Calculations on BaMg7Zn4O12 (#156) with r2SCANh yield a magnetization M of 0.00 Bohr magnetons per atom.
Calculations on α-sodium metavanadate with DFT-r2SCAN yield a ρ of 2.92 g/cm^3, a decomposition energy (negative if stable) of -45 meV/atom and an E_coh per atom of 5.36 eV atom⁻¹. In the lab, it shows a density of 2.91 g/cm³ (α, monoclinic, single crystal, calculated from measured cell, X-ray density).
With band alignment in G0W0 (on r2SCAN's bands), we obtain for the (0 0 1) surface of InSbSe (#62) a G0W0 ionization potential of 6.24 eV and a depth of the G0W0 conduction band minimum below the vacuum level at the most stable surface of 5.05 eV.
With r2SCAN+rVV10, we obtain for Pb2SbI (#166) a rigidity modulus of 19 GPa and a tensile modulus of 49 GPa.
With DFT-PBEsol, we obtain for platinum digermanide (PtGe2) (#58) a rigidity modulus of 58 GPa and a tensile modulus of 151 GPa.
With DFT-r2SCAN, we obtain for the (0 0 1) surface of ZnIn2PbP4 (#121) a surface energy of 0.70 J m⁻².
With a learned potential, on slabs that it relaxed and DFT didn't, we obtain for BaPt5Si12 (#12) an average surface energy of the equilibrium crystal shape from slabs relaxed with a machine-learned potential rather than DFT of 1.47 J m⁻², a percentage area of the dominant form in the equilibrium habit, from slabs optimised with a machine-learned interatomic potential and not DFT of 15 %, a flatness of the Wulff construction from slabs optimized with a machine-learned interatomic potential and not with DFT of 1.15, an equilibrium crystal shape (ECS) elongation from MLFF-relaxed slabs without DFT relaxation of 1.03 and an ECS sphericity from MLFF-relaxed slabs without DFT relaxation of 0.97.
With r2SCAN+rVV10, we obtain for NiZnGa4 (I4/mcm) a rigidity modulus of 42 GPa and a tensile modulus of 110 GPa.
With r2SCAN+rVV10, we obtain for La2Te (R-3m) a magnetization M of 0.00 Bohr magnetons per atom.
Calculations on the (01-18) surface of ZnInAsS (#160) with r2SCAN+rVV10 yield a surface energy of 0.57 J m⁻².
With r2SCANh, we obtain for terbium cobaltite (TbCoO3) (#62) (remark: 4f levels left out) a theoretical min. direct gap of 2.44 eV.
Calculations on PtAg5 (P-62m) with DFT-r2SCAN yield a rigidity modulus of 35 GPa and a tensile modulus of 96 GPa.
With r2SCAN+rVV10, we obtain for alpha-SnO (P4/nmm) a ρ of 6.52 g/cm^3, a decomposition energy (negative if stable) of 39 meV/atom, an E_coh per atom of 4.58 eV atom⁻¹ and a density of states at the Fermi level of 0.02 per eV per atom. When SnO (P4/nmm) is measured, the density is 6.446 g/cm³ (tetragonal) and the cohesive energy is 833 kJ/mol (heats of formation).
With DFT-r2SCAN, we obtain for Rb2Pb4O7 (#2) a magnetization M of 0.00 Bohr magnetons per atom.
With vdW-DF-cx, we obtain for Sr3Ir (Cmcm) a ρ of 5.47 g/cm^3, a decomposition energy (negative if stable) of 7 meV/atom and a density of states at the Fermi level of 0.62 per eV per atom.
Calculations on the (1 3 0) surface of Sr2La2O5 (#63) with DFT-r2SCAN yield a VBM depth below vacuum of 3.61 eV.
Calculations on Cd3ZnS4 (#31) with DFT-r2SCAN yield a ρ of 4.63 g/cm^3, a decomposition energy (negative if stable) of 5 meV/atom and an E_coh per atom of 2.91 eV atom⁻¹.
With r2SCAN+rVV10, we obtain for In2BiAs (I-42d) a ρ of 6.54 g/cm^3, a decomposition energy (negative if stable) of 20 meV/atom, an E_coh per atom of 2.91 eV atom⁻¹ and a density of states at the Fermi level of 0.00 per eV per atom.
With the study of a defect (r2SCAN+rVV10, against HSE06's band edges), we obtain for O vacancy in Ca4Bi2O (I4/mmm) a defect formation energy at mid-gap under the most favorable growth conditions of 0.04 eV.
With DFT-r2SCAN, we obtain for phosphorus at an interstitial site (P_i) in ScFeB4 (#55) a change in total magnetic moment of the cell on adding one P atom of 3.72 Bohr magnetons.
With r2SCANh, we obtain for Ba7SrSn12O32 (#8) a bandgap calculated with spin–orbit coupling (SOC) of 3.71 eV, a ρ of 5.99 g/cm^3 and a decomposition energy (negative if stable) of 52 meV/atom.
With DFT-r2SCAN, we obtain for Sc2SnN (P63/mmc) a rigidity modulus of 81 GPa and a tensile modulus of 198 GPa.
With DFT-r2SCAN, we obtain for AgAu (#166) a magnetization M of 0.00 Bohr magnetons per atom.
Calculations on the (100) surface of Hf4ON (P21/c) with DFT-r2SCAN yield an E_vac − E_F of 3.83 eV.
With DFT-r2SCAN, we obtain for MnRh5Zn6 (Immm) a rigidity modulus of 75 GPa and a tensile modulus of 198 GPa.
Calculations on the (1 1 0) surface of PbGa2O5 (#63) with DFT-r2SCAN yield a surface energy of 0.86 J m⁻².
With r2SCAN+rVV10, we obtain for the (10-14) surface of Sc2In2N (#166) an E_vac − E_F of 3.43 eV.
With DFT-HSE06, we obtain for SeO2 (P42/mbc) a theoretical min. direct gap of 5.34 eV.
With DFT-r2SCAN, we obtain for ZrTiGe (#139) a largest site-resolved magnetic moment of 0.76 Bohr magnetons, a net magnetization of 0.00 T, a spin polarization ratio at the Fermi energy (absolute value) of 0.00 % and an energetic preference for ferromagnetism over the lowest-lying alternative ordering of -9.7 meV per magnetic atom.
Calculations on stage-2 lithiated graphite (LiC12) with r2SCAN+D4 yield a volume per atom of 8.6 Å³ per atom.
Calculations on chlorine at an interstitial site (Cl_i) in Ti2NbGe2 (#127) with DFT-r2SCAN yield a Cl binding energy (one added atom) of -0.75 eV, an effective volume of one added chlorine atom of 17.8 Å3 and a change in total magnetic moment of the cell on adding one Cl atom of 0.00 Bohr magnetons.
Calculations on AgInTe2 (I-42d) with the study of doping limits (r2SCAN, against HSE06's band edges) yield an upper limit of the Fermi level under n-type doping, measured down from the CBM of -0.01 eV, a p-type doping limit relative to the valence band maximum of -0.14 eV and a minimum of the electron and hole doping limits of -0.14 eV.